Calculated properties

| crystal | space group | theory | result |
|---|---|---|---|
| Ba3PdSn2O9 | P-3m1 | DFT-r2SCAN | mean net atomic charge of Ba from Bader analysis 1.59 e; mean net atomic charge of Pd from Bader analysis 1.52 e; mean net atomic charge of Sn from Bader analysis 2.59 e; mean net atomic charge of O from Bader analysis -1.27 e |
| Cl2O6Se2Sr3 | C2 | DFT-r2SCAN | mean net atomic charge of Sr from Bader analysis 1.67 e; mean net atomic charge of Se from Bader analysis 2.03 e; mean net atomic charge of Cl from Bader analysis -0.83 e; mean net atomic charge of O from Bader analysis -1.24 e |
| La-Ir compound La3Ir2 | R-3c | DFT-r2SCAN | mean net atomic charge of La from Bader analysis 1.27 e; mean net atomic charge of Ir from Bader analysis -1.91 e |
| BaCuGaGe2 (barium copper gallium germanide) | I-4m2 | DFT-r2SCAN | mean net atomic charge of Ba from Bader analysis 1.23 e; mean net atomic charge of Cu from Bader analysis -0.12 e; mean net atomic charge of Ga from Bader analysis 0.12 e; mean net atomic charge of Ge from Bader analysis -0.61 e |